Relaxed structures from a DFT study of Li on Be's site next to a vacancy of O in BeO (P63mc)

They can include metastable forms and reference structures, such as a clean host or a free molecule. Learned potentials proposed many of the starting structures, and made any amorphous part.

A periodic cell (Be149LiO149, charge +1), relaxed in DD-r2SCAN (33.8% exact exchange):
299
Lattice="13.3467 0 0 -6.6734 11.5586 0 0 0 12.998" pbc="T T T"
Be 0.004 1.541 0.003
Be 2.667 1.542 0
Be 5.328 1.543 0.008
Be 8.01 1.538 0.019
Be 10.685 1.536 0.011
Be -1.325 3.857 0.006
Be 1.338 3.854 -0.001
Be 4.001 3.854 0.001
Be 9.346 3.852 0.019
Be -2.665 6.168 0.005
Be 0.005 6.165 0.001
Be 5.336 6.166 0.001
Be 8.001 6.172 0.008
Be -4.006 8.479 0.002
Be -1.334 8.475 0.002
Be 1.336 8.471 0.001
Be 4.005 8.472 -0.001
Be 6.671 8.477 0
Be -5.34 10.788 0.001
Be -2.673 10.788 0.002
Be -0.001 10.782 0.005
Be 2.671 10.778 0.006
Be 5.341 10.785 0.003
O -0.002 1.542 1.638
O 2.667 1.541 1.636
O 5.336 1.537 1.642
O 10.678 1.54 1.641
O -1.334 3.854 1.639
O 1.332 3.853 1.636
O 4 3.854 1.638
O -2.667 6.166 1.637
O -0.001 6.165 1.637
O 2.667 6.166 1.635
O 5.335 6.167 1.638
O 8.01 6.169 1.642
O -4.003 8.477 1.637
O -1.335 8.476 1.637
O 1.334 8.476 1.637
O 4.002 8.478 1.636
O 6.672 8.478 1.636
O -5.34 10.789 1.637
O -2.67 10.787 1.637
O 0 10.785 1.637
O 2.668 10.787 1.639
O 5.337 10.789 1.638
O 8.008 1.544 1.661
O 6.679 3.849 1.655
O 9.34 3.851 1.661
Be 1.334 0.77 2.166
Be 3.996 0.768 2.165
Be 6.662 0.762 2.16
Be 9.35 0.762 2.162
Be 12.017 0.767 2.167
Be 0.004 3.082 2.166
Be 2.665 3.082 2.164
Be 5.327 3.081 2.157
Be 8.003 3.085 2.165
Be 10.688 3.08 2.162
Be -1.331 5.397 2.166
Be 1.335 5.395 2.165
Be 3.999 5.396 2.164
Be 6.669 5.404 2.157
Be 9.344 5.408 2.16
Be -2.67 7.71 2.165
Be 0 7.705 2.165
Be 2.669 7.704 2.165
Be 5.337 7.709 2.164
Be 8.006 7.714 2.165
Be -4.006 10.019 2.165
Be -1.339 10.015 2.165
Be 1.333 10.012 2.166
Be 4.006 10.014 2.166
Be 6.674 10.018 2.166
O 1.331 0.771 3.803
O 3.998 0.768 3.8
O 6.667 0.76 3.797
O 9.347 0.764 3.802
O 12.01 0.771 3.806
O -0.002 3.082 3.804
O 2.662 3.081 3.8
O 5.326 3.082 3.798
O 10.686 3.081 3.802
O -1.335 5.395 3.806
O 1.332 5.395 3.802
O 3.999 5.397 3.798
O 6.667 5.405 3.798
O 9.348 5.404 3.797
O -2.669 7.708 3.803
O -0.001 7.706 3.803
O 2.667 7.707 3.802
O 5.336 7.713 3.8
O 8.007 7.712 3.8
O -4.007 10.019 3.801
O -1.337 10.016 3.803
O 1.334 10.017 3.806
O 4.003 10.018 3.804
O 6.671 10.02 3.803
O 8.004 3.084 3.893
Be 0.002 1.54 4.332
Be 2.664 1.541 4.332
Be 5.324 1.534 4.325
Be 8.004 1.475 4.284
Be 10.685 1.536 4.329
Be -1.321 3.857 4.331
Be 1.334 3.855 4.331
Be 3.984 3.858 4.328
Be 6.602 3.894 4.3
Be 9.398 3.889 4.284
Be -2.661 6.177 4.33
Be 0.003 6.166 4.331
Be 2.666 6.166 4.332
Be 5.324 6.179 4.328
Be 8.006 6.18 4.325
Be -4.006 8.482 4.33
Be -1.334 8.476 4.329
Be 1.335 8.472 4.331
Be 4.002 8.476 4.331
Be 6.67 8.481 4.332
Be -5.341 10.789 4.331
Be -2.675 10.786 4.33
Be -0.007 10.774 4.33
Be 2.672 10.774 4.331
Be 5.34 10.786 4.332
Be 7.995 3.089 5.888
O -0.006 1.542 5.971
O 2.666 1.54 5.969
O 5.337 1.525 5.953
O 8.004 1.537 5.959
O 10.668 1.546 5.976
O -1.342 3.852 5.974
O 1.327 3.854 5.967
O 3.991 3.856 5.953
O 6.661 3.86 5.975
O 9.344 3.858 5.959
O -2.671 6.165 5.972
O -0.003 6.165 5.971
O 2.665 6.167 5.968
O 5.329 6.174 5.953
O 8.021 6.173 5.953
O -4.002 8.48 5.966
O -1.334 8.476 5.967
O 1.333 8.478 5.971
O 3.999 8.482 5.967
O 6.672 8.479 5.969
O -5.341 10.789 5.969
O -2.672 10.784 5.966
O -0.001 10.789 5.972
O 2.666 10.794 5.974
O 5.335 10.792 5.971
Be 1.333 0.769 6.498
Be 3.994 0.763 6.499
Be 6.654 0.768 6.485
Be 9.345 0.769 6.487
Be 12.015 0.769 6.5
Be 0.004 3.081 6.494
Be 2.663 3.083 6.5
Be 5.297 3.061 6.511
Be 10.68 3.081 6.487
Be -1.332 5.399 6.494
Be 1.336 5.394 6.498
Be 4.004 5.394 6.497
Be 6.671 5.44 6.511
Be 9.335 5.412 6.485
Be -2.671 7.715 6.491
Be 0 7.705 6.497
Be 2.67 7.704 6.498
Be 5.335 7.71 6.5
Be 8.009 7.718 6.499
Be -4.008 10.019 6.497
Be -1.344 10.014 6.491
Be 1.332 10.012 6.494
Be 4.007 10.014 6.494
Be 6.673 10.019 6.498
O 3.987 0.741 8.135
O 1.325 0.769 8.135
O 6.677 0.768 8.136
O 9.33 0.777 8.142
O 11.998 0.778 8.14
O 5.226 2.996 8.082
O -0.001 3.08 8.134
O 2.643 3.079 8.134
O 10.665 3.089 8.142
O -1.337 5.394 8.142
O 1.334 5.394 8.136
O 4.01 5.39 8.13
O 9.347 5.391 8.136
O 6.692 5.534 8.082
O -2.667 7.716 8.133
O -0.001 7.706 8.137
O 2.668 7.706 8.136
O 5.328 7.73 8.134
O 8.025 7.734 8.135
O -4.008 10.019 8.135
O -1.342 10.01 8.133
O 1.333 10.019 8.142
O 4.005 10.019 8.134
O 6.67 10.026 8.135
Li 6.622 3.882 8.649
Be 0.003 1.537 8.668
Be 2.662 1.539 8.662
Be 5.293 1.547 8.669
Be 10.684 1.537 8.688
Be 4.003 3.833 8.653
Be -1.276 3.859 8.67
Be 1.341 3.854 8.667
Be -2.642 6.217 8.668
Be 0.013 6.168 8.668
Be 2.681 6.158 8.663
Be 5.355 6.175 8.653
Be 7.98 6.201 8.669
Be -4.007 8.492 8.67
Be -1.333 8.475 8.667
Be 1.337 8.463 8.668
Be 4.006 8.47 8.667
Be 6.671 8.483 8.662
Be -0.032 10.737 8.668
Be 2.693 10.733 8.67
Be -5.341 10.789 8.666
Be -2.684 10.782 8.67
Be 5.344 10.787 8.668
Be 7.998 1.142 8.811
Be 9.683 4.06 8.81
O -0.002 1.541 10.303
O 2.668 1.539 10.301
O 5.336 1.534 10.309
O 8.011 1.533 10.296
O 10.676 1.541 10.312
O 4.01 3.848 10.301
O -1.338 3.851 10.3
O 1.333 3.853 10.303
O 9.351 3.854 10.296
O -2.671 6.164 10.3
O 0 6.164 10.302
O 2.672 6.163 10.3
O 5.346 6.161 10.301
O 8.013 6.17 10.309
O -4.001 8.479 10.306
O -1.334 8.475 10.302
O 1.335 8.476 10.302
O 4.003 8.477 10.303
O 6.674 8.478 10.301
O -5.34 10.788 10.303
O -2.67 10.784 10.306
O 0 10.789 10.3
O 2.669 10.791 10.3
O 5.337 10.789 10.303
O 6.696 3.84 10.422
Be 1.338 0.769 10.833
Be 3.997 0.77 10.835
Be 12.024 0.763 10.84
Be 0.012 3.079 10.838
Be 2.677 3.083 10.83
Be 5.353 3.09 10.843
Be -1.327 5.4 10.84
Be 1.342 5.393 10.833
Be 4.013 5.389 10.824
Be 6.673 5.377 10.843
Be -2.671 7.715 10.838
Be 0.002 7.704 10.835
Be 2.673 7.7 10.833
Be 5.342 7.698 10.83
Be 8.005 7.712 10.835
Be -4.007 10.019 10.836
Be -1.344 10.013 10.838
Be 1.333 10.008 10.839
Be 4.012 10.008 10.838
Be 6.676 10.015 10.833
Be 6.637 0.765 10.861
Be 9.367 0.759 10.866
Be 7.988 3.093 10.866
Be 10.7 3.067 10.866
Be 9.329 5.428 10.861
O 1.333 0.771 12.469
O 4.002 0.768 12.471
O 6.676 0.771 12.478
O 9.344 0.768 12.479
O 12.012 0.77 12.471
O -0.001 3.082 12.469
O 2.668 3.082 12.468
O 5.333 3.076 12.493
O 8.028 3.07 12.494
O 10.68 3.082 12.479
O -1.334 5.394 12.468
O 1.335 5.394 12.468
O 4.005 5.393 12.467
O 6.676 5.402 12.493
O 9.343 5.391 12.478
O -2.669 7.705 12.469
O 0 7.705 12.469
O 2.669 7.705 12.468
O 5.338 7.707 12.468
O 8.009 7.708 12.471
O -4.005 10.018 12.47
O -1.334 10.017 12.469
O 1.335 10.017 12.468
O 4.003 10.018 12.469
O 6.672 10.018 12.469
Be 6.671 3.854 12.996
Be 2.672 6.163 12.995

A periodic cell (Be149LiO149, net moment 1 μB), relaxed in DD-r2SCAN (33.8% exact exchange):
299
Lattice="13.3467 0 0 -6.6734 11.5586 0 0 0 12.998" pbc="T T T"
Be 0.001 1.541 0.001
Be 2.669 1.542 -0.001
Be 5.333 1.543 0.005
Be 8.009 1.54 0.009
Be 10.679 1.54 0.003
Be -1.332 3.854 0.002
Be 1.336 3.853 -0.001
Be 4.003 3.852 0.002
Be 9.344 3.852 0.009
Be -2.67 6.165 0.001
Be 0.002 6.165 0
Be 5.339 6.166 0.002
Be 8.003 6.168 0.005
Be -4.006 8.477 0
Be -1.335 8.476 0.001
Be 1.335 8.474 0
Be 4.004 8.474 -0.001
Be 6.672 8.476 -0.001
Be -5.34 10.788 0
Be -2.671 10.789 0
Be -0.001 10.788 0.001
Be 2.67 10.784 0.002
Be 5.339 10.787 0.001
O -0.001 1.541 1.638
O 2.667 1.541 1.637
O 5.338 1.538 1.643
O 8.008 1.539 1.646
O 10.677 1.541 1.638
O -1.335 3.853 1.638
O 1.333 3.853 1.637
O 4.001 3.854 1.642
O 6.674 3.852 1.642
O 9.345 3.853 1.646
O -2.668 6.165 1.637
O -0.001 6.165 1.637
O 2.667 6.166 1.636
O 5.336 6.167 1.642
O 8.01 6.167 1.643
O -4.004 8.477 1.638
O -1.335 8.476 1.638
O 1.334 8.477 1.637
O 4.002 8.477 1.637
O 6.673 8.478 1.637
O -5.34 10.788 1.638
O -2.67 10.787 1.638
O 0 10.786 1.637
O 2.669 10.787 1.638
O 5.338 10.788 1.638
Be 1.335 0.771 2.166
Be 4.001 0.77 2.166
Be 6.669 0.767 2.164
Be 9.344 0.768 2.164
Be 12.014 0.769 2.166
Be 0.001 3.083 2.166
Be 2.668 3.082 2.166
Be 5.336 3.083 2.164
Be 8.004 3.084 2.163
Be 10.68 3.082 2.164
Be -1.334 5.395 2.166
Be 1.335 5.394 2.166
Be 4.002 5.395 2.166
Be 6.671 5.395 2.164
Be 9.343 5.399 2.164
Be -2.67 7.707 2.166
Be 0 7.706 2.166
Be 2.669 7.705 2.166
Be 5.338 7.707 2.166
Be 8.007 7.708 2.166
Be -4.005 10.018 2.166
Be -1.336 10.017 2.166
Be 1.333 10.016 2.166
Be 4.004 10.016 2.166
Be 6.673 10.017 2.166
O 1.332 0.771 3.804
O 4 0.769 3.801
O 6.673 0.767 3.801
O 9.344 0.769 3.803
O 12.011 0.771 3.804
O -0.002 3.082 3.804
O 2.665 3.081 3.801
O 5.338 3.083 3.805
O 8.006 3.083 3.816
O 10.679 3.081 3.803
O -1.335 5.394 3.804
O 1.333 5.395 3.803
O 4 5.396 3.8
O 6.672 5.394 3.805
O 9.345 5.395 3.801
O -2.669 7.706 3.803
O -0.001 7.706 3.804
O 2.668 7.707 3.803
O 5.337 7.71 3.801
O 8.007 7.709 3.801
O -4.006 10.018 3.802
O -1.335 10.017 3.803
O 1.334 10.017 3.804
O 4.003 10.019 3.804
O 6.672 10.019 3.804
Be 0.001 1.541 4.333
Be 2.668 1.542 4.334
Be 5.333 1.539 4.33
Be 8.006 1.528 4.307
Be 10.68 1.539 4.33
Be -1.331 3.854 4.331
Be 1.334 3.854 4.332
Be 3.997 3.856 4.332
Be 6.657 3.862 4.328
Be 9.353 3.861 4.307
Be -2.668 6.168 4.332
Be 0.001 6.165 4.333
Be 2.668 6.165 4.333
Be 5.333 6.169 4.332
Be 8.007 6.17 4.33
Be -4.005 8.478 4.332
Be -1.335 8.476 4.332
Be 1.334 8.475 4.333
Be 4.003 8.476 4.332
Be 6.672 8.477 4.334
Be -5.34 10.788 4.333
Be -2.672 10.788 4.332
Be -0.002 10.784 4.332
Be 2.669 10.784 4.331
Be 5.339 10.787 4.333
O -0.003 1.542 5.97
O 2.667 1.54 5.97
O 5.337 1.527 5.956
O 8.009 1.54 5.966
O 10.675 1.542 5.972
O -1.339 3.853 5.971
O 1.328 3.854 5.967
O 3.993 3.857 5.956
O 6.677 3.85 5.995
O 9.343 3.852 5.966
O -2.67 6.164 5.971
O -0.003 6.165 5.97
O 2.665 6.167 5.969
O 5.329 6.172 5.956
O 8.02 6.173 5.956
O -4.001 8.479 5.967
O -1.335 8.476 5.969
O 1.333 8.478 5.97
O 3.999 8.481 5.967
O 6.673 8.478 5.97
O -5.34 10.788 5.969
O -2.671 10.784 5.967
O 0 10.789 5.971
O 2.667 10.791 5.971
O 5.336 10.79 5.97
Be 8.011 3.08 6.308
Be 1.334 0.77 6.5
Be 3.999 0.766 6.502
Be 6.66 0.77 6.494
Be 9.348 0.767 6.494
Be 12.015 0.769 6.5
Be 0.001 3.083 6.498
Be 2.666 3.085 6.503
Be 5.306 3.065 6.521
Be 10.683 3.079 6.494
Be -1.334 5.396 6.499
Be 1.335 5.395 6.5
Be 4.005 5.393 6.5
Be 6.671 5.43 6.521
Be 9.336 5.405 6.494
Be -2.671 7.709 6.497
Be -0.001 7.706 6.499
Be 2.669 7.705 6.5
Be 5.335 7.707 6.503
Be 8.01 7.712 6.502
Be -4.005 10.018 6.5
Be -1.339 10.016 6.497
Be 1.333 10.015 6.499
Be 4.004 10.016 6.498
Be 6.673 10.017 6.5
O 3.988 0.743 8.136
O 1.327 0.769 8.136
O 6.68 0.776 8.135
O 9.343 0.768 8.137
O 12.006 0.774 8.138
O 5.222 3.004 8.089
O -0.006 3.082 8.136
O 2.64 3.08 8.135
O 10.68 3.083 8.137
O -1.336 5.395 8.138
O 1.332 5.395 8.136
O 4.004 5.393 8.131
O 9.341 5.385 8.135
O 6.683 5.534 8.089
O -2.668 7.707 8.136
O -0.001 7.706 8.136
O 2.666 7.707 8.136
O 5.325 7.732 8.135
O 8.023 7.733 8.136
O -4.005 10.018 8.136
O -1.335 10.015 8.136
O 1.333 10.018 8.138
O 4.001 10.022 8.136
O 6.671 10.024 8.136
Li 6.709 3.832 8.622
Be 8.014 1.403 8.713
Be 0.001 1.54 8.667
Be 2.665 1.541 8.662
Be 10.682 1.538 8.675
Be 5.306 1.551 8.663
Be 4.008 3.836 8.656
Be -1.313 3.858 8.67
Be 1.334 3.853 8.667
Be 9.465 3.917 8.713
Be -2.662 6.179 8.668
Be 0.005 6.166 8.667
Be 2.678 6.159 8.664
Be 5.355 6.169 8.656
Be 7.983 6.187 8.663
Be -4.004 8.485 8.669
Be -1.334 8.476 8.667
Be 1.335 8.471 8.667
Be 4.003 8.476 8.667
Be 6.671 8.48 8.662
Be -5.34 10.788 8.666
Be -2.677 10.783 8.669
Be -0.01 10.774 8.668
Be 2.675 10.767 8.67
Be 5.339 10.787 8.667
O -0.002 1.542 10.303
O 2.667 1.54 10.302
O 5.336 1.535 10.306
O 8.01 1.537 10.295
O 10.677 1.541 10.305
O -1.336 3.853 10.303
O 1.332 3.854 10.304
O 4.004 3.851 10.304
O 9.347 3.852 10.295
O -2.67 6.165 10.302
O -0.001 6.165 10.303
O 2.669 6.164 10.302
O 5.34 6.165 10.304
O 8.011 6.169 10.306
O -4.002 8.478 10.306
O -1.334 8.476 10.303
O 1.334 8.477 10.303
O 4.002 8.478 10.304
O 6.673 8.478 10.302
O -5.339 10.788 10.303
O -2.67 10.785 10.306
O -0.001 10.788 10.302
O 2.669 10.789 10.303
O 5.337 10.789 10.303
O 6.685 3.846 10.427
Be 1.337 0.771 10.832
Be 4.003 0.772 10.832
Be 6.656 0.772 10.839
Be 9.35 0.766 10.844
Be 12.017 0.768 10.835
Be 0.005 3.082 10.835
Be 2.676 3.084 10.829
Be 5.355 3.093 10.836
Be 7.988 3.094 10.849
Be 10.685 3.078 10.844
Be -1.334 5.396 10.834
Be 1.338 5.394 10.831
Be 4.012 5.389 10.825
Be 6.672 5.374 10.836
Be 9.333 5.408 10.839
Be -2.671 7.709 10.834
Be 0 7.705 10.833
Be 2.671 7.702 10.831
Be 5.34 7.699 10.829
Be 8.006 7.705 10.832
Be -4.005 10.018 10.834
Be -1.339 10.017 10.834
Be 1.333 10.015 10.834
Be 4.006 10.013 10.835
Be 6.674 10.015 10.832
O 1.333 0.77 12.469
O 4.002 0.768 12.471
O 6.675 0.771 12.472
O 9.344 0.768 12.472
O 12.012 0.77 12.47
O -0.001 3.082 12.47
O 2.666 3.082 12.47
O 5.328 3.075 12.492
O 8.025 3.072 12.491
O 10.68 3.082 12.472
O -1.335 5.394 12.469
O 1.334 5.394 12.469
O 4.004 5.394 12.47
O 6.674 5.406 12.492
O 9.343 5.392 12.472
O -2.669 7.705 12.47
O 0 7.706 12.469
O 2.668 7.706 12.469
O 5.337 7.708 12.47
O 8.009 7.709 12.471
O -4.005 10.018 12.471
O -1.335 10.017 12.47
O 1.334 10.017 12.469
O 4.003 10.018 12.47
O 6.672 10.019 12.469
Be 6.671 3.854 12.988
Be 2.672 6.163 12.996

A periodic cell (Be149LiO149, charge -1), relaxed in DD-r2SCAN (33.8% exact exchange):
299
Lattice="13.3467 0 0 -6.6734 11.5586 0 0 0 12.998" pbc="T T T"
Be 5.337 1.544 0.002
Be 8.008 1.545 0.001
Be 4.004 3.851 0.004
Be 9.339 3.85 0.001
Be 5.34 6.165 0.004
Be 8.004 6.164 0.002
Be 4.003 8.477 -0.001
Be 6.672 8.475 -0.001
Be -5.34 10.788 -0.001
O -0.001 1.541 1.637
O 2.668 1.541 1.638
O 5.338 1.538 1.644
O 8.008 1.538 1.643
O 10.677 1.541 1.636
O -1.336 3.853 1.636
O 1.332 3.853 1.638
O 4 3.854 1.645
O 6.673 3.853 1.642
O 9.345 3.854 1.643
O -2.67 6.165 1.636
O -0.002 6.165 1.637
O 2.666 6.166 1.637
O 5.336 6.167 1.645
O 8.01 6.166 1.644
O -4.004 8.477 1.637
O -1.336 8.476 1.637
O 1.333 8.477 1.637
O 4.002 8.477 1.638
O 6.672 8.477 1.638
O -5.34 10.788 1.638
O -2.67 10.787 1.638
O -0.001 10.787 1.636
O 2.668 10.788 1.637
O 5.338 10.788 1.637
Be 1.335 0.771 2.167
Be 4.004 0.771 2.168
Be 6.673 0.771 2.17
Be 9.341 0.772 2.168
Be 12.01 0.771 2.166
Be -0.001 3.083 2.166
Be 2.669 3.083 2.168
Be 5.342 3.085 2.172
Be 8.004 3.084 2.17
Be 10.675 3.083 2.168
Be -1.337 5.394 2.166
Be 1.334 5.394 2.166
Be 4.003 5.394 2.169
Be 6.673 5.389 2.172
Be 9.342 5.393 2.169
Be -2.671 7.705 2.166
Be -0.002 7.706 2.166
Be 2.668 7.706 2.166
Be 5.338 7.705 2.168
Be 8.007 7.705 2.168
Be -4.004 10.017 2.166
Be -1.335 10.018 2.166
Be 1.333 10.019 2.166
Be 4.002 10.018 2.166
Be 6.673 10.017 2.167
O 1.334 0.77 3.803
O 4.001 0.769 3.802
O 6.675 0.769 3.803
O 9.344 0.77 3.803
O 12.013 0.77 3.802
O -0.001 3.082 3.802
O 2.666 3.081 3.802
O 5.342 3.083 3.812
O 8.007 3.082 3.808
O 10.678 3.08 3.803
O -1.335 5.394 3.803
O 1.332 5.394 3.803
O 4 5.396 3.801
O 6.673 5.39 3.812
O 9.345 5.393 3.803
O -2.67 7.705 3.803
O -0.001 7.706 3.803
O 2.667 7.707 3.803
O 5.338 7.708 3.802
O 8.007 7.708 3.802
O -4.005 10.018 3.802
O -1.335 10.017 3.803
O 1.334 10.017 3.803
O 4.004 10.018 3.802
O 6.673 10.018 3.803
Be 0 1.541 4.334
Be 2.67 1.542 4.336
Be 5.339 1.541 4.337
Be 8.008 1.545 4.34
Be 10.677 1.541 4.334
Be 9.339 3.85 4.34
Be -1.337 3.852 4.334
Be 1.334 3.852 4.335
Be 4.005 3.854 4.337
Be -2.672 6.163 4.336
Be -0.002 6.164 4.334
Be 2.669 6.164 4.336
Be 5.338 6.163 4.337
Be 8.008 6.163 4.337
Be -4.005 8.476 4.334
Be -1.336 8.477 4.334
Be 1.334 8.477 4.334
Be 4.004 8.476 4.334
Be 6.673 8.474 4.336
Be -5.339 10.788 4.334
Be -2.67 10.789 4.334
Be 0 10.791 4.337
Be 2.669 10.789 4.334
Be 5.338 10.787 4.334
Be 6.68 3.849 4.37
O 0 1.541 5.969
O 2.668 1.541 5.97
O 5.337 1.527 5.957
O 8.014 1.534 5.967
O 10.681 1.538 5.967
O 6.687 3.844 6.014
O -1.333 3.853 5.967
O 1.33 3.854 5.967
O 3.993 3.858 5.958
O 9.351 3.85 5.967
O -2.669 6.164 5.97
O -0.002 6.166 5.969
O 2.664 6.167 5.969
O 5.328 6.17 5.958
O 8.018 6.172 5.957
O -4.002 8.479 5.967
O -1.335 8.476 5.97
O 1.332 8.477 5.969
O 4 8.479 5.967
O 6.673 8.477 5.97
O -5.339 10.788 5.969
O -2.671 10.784 5.967
O 0 10.787 5.97
O 2.669 10.786 5.967
O 5.338 10.787 5.969
Be 1.336 0.771 6.501
Be 4.007 0.769 6.504
Be 6.674 0.781 6.504
Be 9.343 0.772 6.503
Be 12.012 0.77 6.5
Be -0.001 3.084 6.501
Be 2.67 3.086 6.505
Be 5.326 3.072 6.529
Be 10.676 3.081 6.503
Be -1.338 5.393 6.5
Be 1.334 5.394 6.501
Be 4.007 5.391 6.502
Be 6.675 5.409 6.529
Be 9.333 5.387 6.504
Be -2.672 7.703 6.501
Be -0.002 7.706 6.5
Be 2.668 7.705 6.501
Be 5.335 7.703 6.505
Be 8.01 7.703 6.504
Be -4.003 10.016 6.501
Be -1.334 10.02 6.501
Be 1.333 10.02 6.5
Be 4.002 10.017 6.501
Be 6.673 10.015 6.501
Be 8.039 3.064 6.584
O 3.987 0.744 8.136
O 1.329 0.768 8.136
O 6.681 0.785 8.132
O 9.357 0.757 8.133
O 12.015 0.768 8.136
O 5.211 3.009 8.094
O -0.006 3.083 8.137
O 2.635 3.082 8.137
O 10.696 3.076 8.133
O -1.337 5.394 8.136
O 1.329 5.397 8.137
O 3.998 5.396 8.133
O 9.334 5.379 8.132
O 6.672 5.54 8.094
O -2.669 7.703 8.137
O -0.002 7.706 8.136
O 2.663 7.708 8.137
O 5.322 7.734 8.137
O 8.022 7.733 8.136
O -4.004 10.017 8.137
O -1.333 10.018 8.137
O 1.333 10.018 8.136
O 4 10.021 8.137
O 6.672 10.022 8.136
Be 8.04 1.615 8.619
Li 6.742 3.812 8.612
Be 9.295 3.787 8.619
Be -0.002 1.542 8.664
Be 2.669 1.542 8.661
Be 10.676 1.541 8.66
Be 5.324 1.555 8.656
Be 4.008 3.837 8.657
Be -1.34 3.853 8.666
Be 1.327 3.853 8.666
Be -2.684 6.15 8.663
Be -0.004 6.165 8.665
Be 2.674 6.161 8.664
Be 5.354 6.168 8.657
Be 7.988 6.169 8.656
Be -4.004 8.479 8.666
Be -1.336 8.477 8.665
Be 1.332 8.478 8.665
Be 4 8.482 8.666
Be 6.672 8.476 8.661
Be -5.339 10.788 8.664
Be -2.672 10.786 8.666
Be 0.004 10.807 8.663
Be 2.666 10.792 8.666
Be 5.337 10.788 8.664
O -0.001 1.542 10.303
O 2.666 1.541 10.303
O 5.334 1.538 10.306
O 8.01 1.546 10.289
O 10.679 1.54 10.301
O 9.339 3.848 10.289
O -1.336 3.854 10.304
O 1.329 3.855 10.306
O 3.996 3.854 10.308
O -2.672 6.163 10.302
O -0.003 6.166 10.303
O 2.665 6.166 10.304
O 5.333 6.17 10.308
O 8.007 6.169 10.306
O -4.003 8.478 10.306
O -1.336 8.476 10.303
O 1.331 8.478 10.303
O 3.999 8.48 10.306
O 6.672 8.478 10.303
O -5.34 10.788 10.304
O -2.671 10.785 10.306
O -0.001 10.79 10.302
O 2.667 10.788 10.304
O 5.337 10.788 10.303
O 6.672 3.853 10.436
Be 1.335 0.772 10.83
Be 4.008 0.775 10.829
Be 6.674 0.785 10.816
Be 9.334 0.779 10.821
Be 12.009 0.772 10.829
Be -0.003 3.084 10.831
Be 2.673 3.086 10.829
Be 5.355 3.094 10.833
Be 7.989 3.093 10.825
Be 10.665 3.085 10.821
Be -1.34 5.394 10.829
Be 1.334 5.394 10.83
Be 4.01 5.39 10.826
Be 6.67 5.373 10.833
Be 9.33 5.385 10.816
Be -2.673 7.703 10.829
Be -0.002 7.706 10.83
Be 2.668 7.705 10.83
Be 5.337 7.7 10.829
Be 8.006 7.699 10.829
Be -4.004 10.017 10.832
Be -1.335 10.021 10.829
Be 1.332 10.022 10.829
Be 4.001 10.019 10.831
Be 6.672 10.015 10.83
O 1.332 0.77 12.47
O 4 0.768 12.472
O 6.673 0.772 12.468
O 9.342 0.769 12.467
O 12.011 0.771 12.469
O -0.002 3.082 12.47
O 2.664 3.082 12.472
O 5.323 3.075 12.494
O 8.02 3.075 12.492
O 10.678 3.082 12.467
O -1.336 5.394 12.469
O 1.332 5.395 12.47
O 4.002 5.395 12.474
O 6.671 5.41 12.494
O 9.341 5.392 12.468
O -2.67 7.706 12.469
O -0.002 7.706 12.469
O 2.667 7.707 12.47
O 5.336 7.71 12.472
O 8.008 7.709 12.472
O -4.006 10.018 12.471
O -1.335 10.018 12.469
O 1.333 10.018 12.469
O 4.003 10.019 12.47
O 6.672 10.019 12.47
Be -0.002 1.541 12.996
Be 2.669 1.542 12.997
Be 10.674 1.543 12.993
Be -1.339 3.852 12.995
Be 1.333 3.853 12.997
Be 6.672 3.853 12.984
Be -2.675 6.162 12.994
Be -0.002 6.164 12.997
Be 2.67 6.163 12.996
Be -4.006 8.476 12.997
Be -1.337 8.477 12.996
Be 1.333 8.478 12.997
Be -2.671 10.79 12.997
Be -0.001 10.794 12.994
Be 2.668 10.791 12.995
Be 5.337 10.788 12.996
